First-principles data

| Crystal | Symmetry | Method | Result |
|---|---|---|---|
| Ca3Ni3Zn | Cmcm | r²SCAN | field gradient Vzz (Zn) 6.66 ×10²¹ V/m²; field gradient's asymmetry (Zn) 0.99; quadrupole coupling size (Zn) 19.7 MHz; highest NQR line (Zn) 5.21 MHz |
| La4PdCu3 | Pmm2 | r²SCAN | field gradient Vzz (Pd) -7.16 ×10²¹ V/m²; field gradient's asymmetry (Pd) 0.91; quadrupole coupling size (Pd) 114 MHz; highest NQR line (Pd) 30.7 MHz |
| tavorite-type LiCr(PO4)F | - | r2SCAN+U | field gradient Vzz (Li) 0.116 ×10²¹ V/m²; field gradient's asymmetry (Li) 0.84; quadrupole coupling size (Li) 0.112 MHz; highest NQR line (Li) 0.062 MHz; field gradient Vzz (P) -1.38 ×10²¹ V/m²; field gradient's asymmetry (P) 0.44 |
| Ba2ZnBiSb | Cmc2_1 | r2SCAN+rVV10 | field gradient Vzz (Zn) -1.59 ×10²¹ V/m²; field gradient's asymmetry (Zn) 0.58; quadrupole coupling size (Zn) 4.70 MHz; highest NQR line (Zn) 1.33 MHz; field gradient Vzz (Bi) -40.5 ×10²¹ V/m²; field gradient's asymmetry (Bi) 0.76 |
| TiTaSe4 | P2/m | r2SCAN+rVV10 | field gradient Vzz (Ti) -3.13 ×10²¹ V/m²; field gradient's asymmetry (Ti) 0.24; quadrupole coupling size (Ti) 18.7 MHz; highest NQR line (Ti) 3.98 MHz; field gradient Vzz (Ta) -15.4 ×10²¹ V/m²; field gradient's asymmetry (Ta) 0.26 |
| Na3Tl3NiBr8 | R-3m | r2SCAN+U+rVV10 | field gradient Vzz (Na) 0.37 ×10²¹ V/m²; field gradient's asymmetry (Na) 0.37; quadrupole coupling size (Na) 0.925 MHz; highest NQR line (Na) 0.473 MHz; field gradient Vzz (Tl) -8.99 ×10²¹ V/m²; field gradient's asymmetry (Tl) 0.60 |
| Ti2NbGe | P4/mmm | r²SCAN | field gradient Vzz (Ti) -0.70 ×10²¹ V/m²; field gradient's asymmetry (Ti) 0.00; quadrupole coupling size (Ti) 4.21 MHz; highest NQR line (Ti) 0.902 MHz; field gradient Vzz (Nb) 6.04 ×10²¹ V/m²; field gradient's asymmetry (Nb) 0.00 |
| rhombohedral scandium fluoride | R-3c | r²SCAN | field gradient Vzz (Sc) 0.006 ×10²¹ V/m²; field gradient's asymmetry (Sc) 0.00; quadrupole coupling size (Sc) 0.033 MHz; highest NQR line (Sc) 0.007 MHz; field gradient Vzz (F) 5.72 ×10²¹ V/m²; field gradient's asymmetry (F) 0.03 |
| C15H10KNO5 | P2_1 | r2SCAN+rVV10 | field gradient Vzz (K) -2.76 ×10²¹ V/m²; field gradient's asymmetry (K) 0.53; quadrupole coupling size (K) 4.02 MHz; highest NQR line (K) 2.10 MHz; field gradient Vzz (N) -6.68 ×10²¹ V/m²; field gradient's asymmetry (N) 0.04 |
| C14H6CoKN2O8 | I41/a | r2SCAN+rVV10 | field gradient Vzz (K) -0.73 ×10²¹ V/m²; field gradient's asymmetry (K) 0.00; quadrupole coupling size (K) 1.07 MHz; highest NQR line (K) 0.534 MHz; field gradient Vzz (Co) -9.15 ×10²¹ V/m²; field gradient's asymmetry (Co) 0.00 |
| GdPt2InSi | P4/nmm | r²SCAN | field gradient Vzz (Gd) 10.3 ×10²¹ V/m²; field gradient's asymmetry (Gd) 0.01; quadrupole coupling size (Gd) 318 MHz; highest NQR line (Gd) 159 MHz; field gradient Vzz (In) -5.27 ×10²¹ V/m²; field gradient's asymmetry (In) 0.05 |
| MnV3O8 | C2 | r2SCAN+U | field gradient Vzz (Mn) -0.78 ×10²¹ V/m²; field gradient's asymmetry (Mn) 0.12; quadrupole coupling size (Mn) 6.24 MHz; highest NQR line (Mn) 1.87 MHz |
| pyrochlore Lu2V2O7 | Fd-3m | r2SCAN+U | field gradient Vzz (Lu) -30.3 ×10²¹ V/m²; field gradient's asymmetry (Lu) 0.00; quadrupole coupling size (Lu) 2558 MHz; highest NQR line (Lu) 548 MHz; field gradient Vzz (V) -6.60 ×10²¹ V/m²; field gradient's asymmetry (V) 0.00 |
| tribarium diantimonide | P-3m1 | r2SCAN+rVV10 | field gradient Vzz (Sb) -0.54 ×10²¹ V/m²; field gradient's asymmetry (Sb) 0.00; quadrupole coupling size (Sb) 7.09 MHz; highest NQR line (Sb) 2.13 MHz |
| Co2Ni3Pd | R-3m | r²SCAN | field gradient Vzz (Ni) -0.78 ×10²¹ V/m²; field gradient's asymmetry (Ni) 0.99; quadrupole coupling size (Ni) 3.07 MHz; highest NQR line (Ni) 1.77 MHz; field gradient Vzz (Pd) -0.15 ×10²¹ V/m²; field gradient's asymmetry (Pd) 0.00 |
| LaI2Br | Cmcm | r2SCAN+rVV10 | field gradient Vzz (La) -5.70 ×10²¹ V/m²; field gradient's asymmetry (La) 0.17; quadrupole coupling size (La) 28.4 MHz; highest NQR line (La) 6.06 MHz; field gradient Vzz (I) -8.32 ×10²¹ V/m²; field gradient's asymmetry (I) 0.90 |
| LiGeF3 | R-3 | r2SCAN+rVV10 | field gradient Vzz (Li) -0.049 ×10²¹ V/m²; field gradient's asymmetry (Li) 0.00; quadrupole coupling size (Li) 0.047 MHz; highest NQR line (Li) 0.024 MHz; field gradient Vzz (Ge) -18.0 ×10²¹ V/m²; field gradient's asymmetry (Ge) 0.00 |
| In2Ga2Ge | P4/mbm | r²SCAN | field gradient Vzz (In) 5.43 ×10²¹ V/m²; field gradient's asymmetry (In) 0.27; quadrupole coupling size (In) 101 MHz; highest NQR line (In) 16.8 MHz; field gradient Vzz (Ga) 3.76 ×10²¹ V/m²; field gradient's asymmetry (Ga) 0.75 |
| Ni2IrTe6 | C2/m | r2SCAN+rVV10 | field gradient Vzz (Ni) 0.93 ×10²¹ V/m²; field gradient's asymmetry (Ni) 0.58; quadrupole coupling size (Ni) 3.63 MHz; highest NQR line (Ni) 1.91 MHz |
| Ca4MgCu | F-43m | r²SCAN | field gradient Vzz (Mg) -0.50 ×10²¹ V/m²; field gradient's asymmetry (Mg) 0.00; quadrupole coupling size (Mg) 2.40 MHz; highest NQR line (Mg) 0.721 MHz; field gradient Vzz (Cu) 2.82 ×10²¹ V/m²; field gradient's asymmetry (Cu) 0.00 |
| WCr2 | Fd-3m | r²SCAN | field gradient Vzz (W) 0.00 ×10²¹ V/m²; field gradient Vzz (Cr) -2.05 ×10²¹ V/m²; field gradient's asymmetry (Cr) 0.00; quadrupole coupling size (Cr) 7.44 MHz; highest NQR line (Cr) 3.72 MHz |
| Ti6Rh5Ge | Immm | r²SCAN | field gradient Vzz (Ge) -6.68 ×10²¹ V/m²; field gradient's asymmetry (Ge) 0.08; quadrupole coupling size (Ge) 31.7 MHz; highest NQR line (Ge) 5.28 MHz |
| Cs3Ca2PaO6 | C2/m | r²SCAN | field gradient Vzz (Ca) 3.28 ×10²¹ V/m²; field gradient's asymmetry (Ca) 0.07; quadrupole coupling size (Ca) 3.24 MHz; highest NQR line (Ca) 0.694 MHz; field gradient Vzz (Pa) 47.2 ×10²¹ V/m²; field gradient's asymmetry (Pa) 0.03 |
| C30H26MnN4O4S2 | P-1 | r2SCAN+rVV10 | field gradient Vzz (Mn) 8.86 ×10²¹ V/m²; field gradient's asymmetry (Mn) 0.31; quadrupole coupling size (Mn) 70.7 MHz; highest NQR line (Mn) 20.8 MHz; field gradient Vzz (S) 20.5 ×10²¹ V/m²; field gradient's asymmetry (S) 0.03 |